First-principles data

At the optB86b-vdW level, a bilayer of WSiGeN4 (N-Si-N-W-N-Ge-N from the bottom) on MoSi2N4 midway between AbBcBbA BcCaCcB and AbBcBbA CaAbAaC stacking (stacking sequence read from the bottom up, capital letters denote anions, lattice-matched by strain) (remark: not checked against measurements) shows an energy referenced to the AbBcBbA BcCaCcB stacking configuration of 12.51 meV per unit cell, a van der Waals gap (distance between facing atomic planes) of 3.071 angstrom and an electrostatic potential of the top vacuum region relative to the bottom one of -543.6 mV. At the r²SCAN+rVV10 level, a parallel bilayer of MoGe2N4 in AbBcBbA AbBcBbA stacking (sites lettered from the bottom, anions in capitals) (remark: not checked against measurements) shows an energy referenced to the AbBcBbA BcCaCcB stacking configuration of 83.04 meV per unit cell and a van der Waals gap (distance between facing atomic planes) of 3.431 angstrom.